Calculations on KNa2Ga3Te6 (C2/m) with LDA (remark: doubtful: it includes the strain energy of another functional's geometry) yield an energy relative to the composition-weighted average of NaGaTe2 and KGaTe2 in their R-3m forms of 6.235 meV per atom.